Computed values

Compound  Case  Method  Remark  A_iso(¹⁷O) [MHz]  Principal ¹⁷O hyperfine coupling constant of smallest magnitude [MHz]  ¹⁷O hyperfine coupling Ayy (intermediate-magnitude principal value) [MHz]  Largest-magnitude principal value of the ¹⁷O hyperfine tensor [MHz]
low-density amorphous InGaZnO₄ (5.24 g/cm³)  O atom (neighbours Ga at 1.89 Å (which has 3 O), Zn at 1.99 Å (4 O), In at 2.16 Å (6 O), In at 2.39 Å (5 O); 3.27 Å from the defect) at an O vacancy (charge +1; the missing O was bonded to 1 In, 1 Ga and 1 Zn; nearest metals Ga at 1.7 Å, In at 2.2 Å, Zn at 3.0 Å, Zn at 3.4 Å and Zn at 3.8 Å)  LAK on r²SCAN geometries  not checked against measurements; a learned potential made the glass; this form is never the stable one in HSE06  -30.7  -20.2  -20.6  -51.3